When the ligand redistribution WH3Br2(g) + AlH3(g) → WH4Br(g) + AlH2Br(g) is calculated with collision-limit rate theory on PBE0-D3(BJ)//ωB97X-D3(BJ) (remark: not checked against measurements; no saddle was found, and the real rate may be far lower; the pair may be trapped as a complex; strong spin-orbit coupling is left out), the log10 of an upper limit on the rate constant (cm³ molecule⁻¹ s⁻¹) at 100 °C in the high-pressure limit is -9.4, the log10 of an upper limit on the rate constant (cm³ molecule⁻¹ s⁻¹) at 200 °C in the high-pressure limit is -9.4, the log10 of an upper limit on the rate constant (cm³ molecule⁻¹ s⁻¹) at 300 °C in the high-pressure limit is -9.3 and the log10 of an upper limit on the rate constant (cm³ molecule⁻¹ s⁻¹) at 400 °C in the high-pressure limit is -9.3.

We ran collision theory for hard spheres 5 Å across on the vapor-phase abstraction reaction of Al(C2H5)3 with chlorine atoms producing Al(C2H4)(C2H5)2 and HCl (remark: not checked against measurements; no saddle was found, and the real rate may be far lower; the pair may be trapped as a complex) and found that its log10 of an upper limit on the rate constant (cm³ molecule⁻¹ s⁻¹) at 100 °C in the high-pressure limit is -9.4, its log10 of an upper limit on the rate constant (cm³ molecule⁻¹ s⁻¹) at 200 °C in the high-pressure limit is -9.3, its log10 of an upper limit on the rate constant (cm³ molecule⁻¹ s⁻¹) at 300 °C in the high-pressure limit is -9.3 and its log10 of an upper limit on the rate constant (cm³ molecule⁻¹ s⁻¹) at 400 °C in the high-pressure limit is -9.2.

When the gas-phase reaction CuI + (CH3)3CNH2 → Cu((CH3)3CNH) + HI is calculated with collision-limit rate theory on CCSD(T)//ωB97X-D3(BJ) (remark: the same calculation in ωB97M-V missed its lab check on rates; no saddle was found, and the real rate may be far lower; the pair may be trapped as a complex), the log10 of an upper limit on the rate constant (cm³ molecule⁻¹ s⁻¹) at 100 °C in the high-pressure limit is -33.1, the log10 of an upper limit on the rate constant (cm³ molecule⁻¹ s⁻¹) at 200 °C in the high-pressure limit is -28.1, the log10 of an upper limit on the rate constant (cm³ molecule⁻¹ s⁻¹) at 300 °C in the high-pressure limit is -24.9 and the log10 of an upper limit on the rate constant (cm³ molecule⁻¹ s⁻¹) at 400 °C in the high-pressure limit is -22.6.

When the gas-phase ligand exchange via proton transfer InF3 + (CH3)3CNH2 → In((CH3)3CNH)F2 + HF is calculated with collision-limit rate theory on PW6B95-D3(BJ)//ωB97X-D3(BJ) (remark: the same calculation in ωB97M-V missed its lab check on rates; no saddle was found, and the real rate may be far lower; the pair may be trapped as a complex), the log10 of an upper limit on the rate constant (cm³ molecule⁻¹ s⁻¹) at 100 °C in the high-pressure limit is -12.4, the log10 of an upper limit on the rate constant (cm³ molecule⁻¹ s⁻¹) at 200 °C in the high-pressure limit is -12.0, the log10 of an upper limit on the rate constant (cm³ molecule⁻¹ s⁻¹) at 300 °C in the high-pressure limit is -11.7 and the log10 of an upper limit on the rate constant (cm³ molecule⁻¹ s⁻¹) at 400 °C in the high-pressure limit is -11.5.

We ran collision-limit rate theory on PW6B95-D3(BJ)//ωB97X-D3(BJ) on the gas-phase protolysis Rh(acac)(cod) + HN(CH3)2 → Rh(N(CH3)2)(cod) + Hacac (Hacac: acetylacetone (enol), acac: acetylacetonate, cod: 1,5-cyclooctadiene) (remark: the same calculation in ωB97M-V missed its lab check on rates; no saddle was found, and the real rate may be far lower) and found that its log10 of an upper limit on the rate constant (cm³ molecule⁻¹ s⁻¹) at 100 °C in the high-pressure limit is -29.8, its log10 of an upper limit on the rate constant (cm³ molecule⁻¹ s⁻¹) at 200 °C in the high-pressure limit is -25.1, its log10 of an upper limit on the rate constant (cm³ molecule⁻¹ s⁻¹) at 300 °C in the high-pressure limit is -22.1 and its log10 of an upper limit on the rate constant (cm³ molecule⁻¹ s⁻¹) at 400 °C in the high-pressure limit is -20.0.

We ran collision-limit rate theory on CCSD(T)//ωB97X-D3(BJ) on the gas-phase ligand exchange via proton transfer InCl3 + (CH3)3CNH2 → In((CH3)3CNH)Cl2 + HCl (remark: the same calculation in ωB97M-V missed its lab check on rates; no saddle was found, and the real rate may be far lower; the pair may be trapped as a complex) and found that its log10 of an upper limit on the rate constant (cm³ molecule⁻¹ s⁻¹) at 100 °C in the high-pressure limit is -20.3, its log10 of an upper limit on the rate constant (cm³ molecule⁻¹ s⁻¹) at 200 °C in the high-pressure limit is -18.2, its log10 of an upper limit on the rate constant (cm³ molecule⁻¹ s⁻¹) at 300 °C in the high-pressure limit is -16.8 and its log10 of an upper limit on the rate constant (cm³ molecule⁻¹ s⁻¹) at 400 °C in the high-pressure limit is -15.8.

When the gas-phase ligand exchange Sc(N(CH3)2)3 + Zn(C2H5)2 → Sc(N(CH3)2)2(C2H5) + Zn(N(CH3)2)(C2H5) is calculated with collision-limit rate theory on PBE0-D3(BJ)//ωB97X-D3(BJ) (remark: not checked against measurements; no saddle was found, and the real rate may be far lower), the log10 of an upper limit on the rate constant (cm³ molecule⁻¹ s⁻¹) at 100 °C in the high-pressure limit is -19.1, the log10 of an upper limit on the rate constant (cm³ molecule⁻¹ s⁻¹) at 200 °C in the high-pressure limit is -16.8, the log10 of an upper limit on the rate constant (cm³ molecule⁻¹ s⁻¹) at 300 °C in the high-pressure limit is -15.3 and the log10 of an upper limit on the rate constant (cm³ molecule⁻¹ s⁻¹) at 400 °C in the high-pressure limit is -14.2.